First-principles data

| crystal | space group | system | functional | remark | result | measured |
|---|---|---|---|---|---|---|
| lithium niobite(11-20) surface | No. 160 | 8.7 Å film | MACE-MPA-0 (machine-learned potential) | - | surface energy 1.48 J m⁻² | - |
| ZrSn2Se6 | No. 148 | 2D form, 2 layers | BEEF-vdW | - | E_vac − E_CBM 5.98 eV | - |
| HfTiZn2 | Fm-3m | - | HSEsol | - | average DOS within approximately ±0.4 eV of the Fermi level 0.351 states/eV per atom | - |
| Ni3CdO7 | No. 148 | - | PET-OMAD-S (machine-learned potential) | - | volume 11.2 Å³ per atom | - |
| β1-potassium hexafluorouranate(IV) | - | (10-10) facet, 5.7 Å film | r2SCAN | - | maximum local spin moment 1.676 μ_B | - |
| Au2AgZn | No. 123 | - | BEEF-vdW | - | average DOS within approximately ±0.2 eV of the Fermi level 0.271 states/eV per atom; average electron speed at the Fermi level 10.64 10⁵ m/s | - |
| Ni3W | No. 221 | - | MACE-MPA-0 (machine-learned potential) | - | volume 12.0 Å³ per atom | - |
| Ca2Au2PSb | No. 156 | - | optB88-vdW | doubtful | average DOS within approximately ±0.4 eV of the Fermi level 0.281 states/eV per atom | - |
| NiAg2Cu4(11-20) surface | No. 160 | 5.3 Å film | PBEsol | - | magnetization M 0.05 μB/atom | - |
| Li2CoGeS4 | No. 7 | - | HSE06 | - | calculated widest DOS gap near the Fermi level EF 2.993 eV; calculated electronic gap between occupied and empty levels 2.993 eV; maximum local spin moment 2.585 μ_B | - |
| coesite (silicon dioxide) | - | Se(O) (site 2 of 5), 1 in 16 | HSE06 | - | calculated widest DOS gap near the Fermi level EF 5.236 eV; calculated electronic gap between occupied and empty levels 5.236 eV | undoped SiO2 (quartz, P3121): band gap = 9.0 eV (approximate) |
| Cd4SnS3Te2 | No. 160 | - | PBEsol | - | average DOS within approximately ±0.2 eV of the Fermi level 0.181 states/eV per atom; G_VRH 25.60 GPa; E_Hill 68.11 GPa; elastic stiffness coefficient c11 99.15 GPa; elastic stiffness coefficient c12 51.43 GPa; elastic stiffness coefficient c13 51.18 GPa | - |
| Sn2S3Te | - | Nb substituting for Sn (next to 4 S and 2 Te) in a sheet, 1 in 12 | r2SCAN+D3(BJ) | doubtful | substitution energy -0.89 eV | - |
| Pb4S2SeTe(10-10) surface | No. 166 | 3.7 Å film | AM05 | - | E_vac − E_CBM 3.64 eV | - |
| CrZrTaC3(010) surface | No. 44 | 4.5 Å film | HSEsol | doubtful: it includes the strain energy of another functional's geometry | surface energy 1.81 J m⁻² | - |
| SrCu2In5 | C2/m | (001) surface, 8.1 Å film | HSE12 | - | calculated bandgap 0.00 eV | - |
| Mg6AlO8 | Fm-3m | neutral O vacancy (5-fold site), 60-atom cell, from the pure elements | AM05 | doubtful: it includes the strain energy of another functional's geometry | formation energy 0.71 eV | - |
| Zr3CoGe2 | Pnma | - | PBEsol | - | volume 17.8 Å³ per atom | - |
| copper germanium telluride | No. 43 | neutral V(Te) (site 3 of 3), 24-atom cell | PBEsol | - | average DOS within approximately ±0.4 eV of the Fermi level 0.359 states/eV per atom | - |
| Cs4ZnAs2 | R-3m | neutral Cs vacancy (4-fold site), 28-atom cell, from the pure elements | rMS-RPBEl | doubtful: it includes the strain energy of another functional's geometry | formation energy 1.26 eV | - |
| Hf3Rh2PdGaAl2 | No. 8 | Mn(Rh), 1 in 6 | PET-OMat-S (machine-learned potential) | - | substitution energy 1.58 eV | - |
| Li2CaGe | Fm-3m | (110) surface, 13.9 Å film | r2SCAN | - | surface energy 0.77 J m⁻² | - |
| ZrNb3O6 | No. 148 | Ti(Nb), 1 in 12 | HSE06 | - | cell parameter a 8.153 angstrom; unit cell dimension c 14.41 angstrom; mean dopant-site bond length (CN = 5) 2.071 angstrom; volume change per atom -0.675 % | - |
| WC-type ZrSe | P-6m2 | (11-20) surface, 21.2 Å film | r2SCAN | - | average nearest-neighbor distance ⟨dNN⟩ 2.729 angstrom; film thickness (nucleus to nucleus) 20.14 angstrom; smallest interatomic separation 2.673 angstrom | - |